Simulation summary

Q: What does HSE06+D3 give for Cs2AgGaF6 (space group Fm-3m)?
A: The net magnetic moment is 0.00 μB/atom.

Q: What does r²SCAN give for Zn2MoO4(SO3) (space group P21)?
A: The net magnetic moment is 0.00 μB/atom.

Task: estimate the r2SCANh result for Sr3WO6 (space group P21/c).
Answer: net magnetic moment 0.00 μB/atom

Task: estimate the r²SCAN result for Zr5S7 (space group P-1).
Answer: net magnetic moment 0.00 μB/atom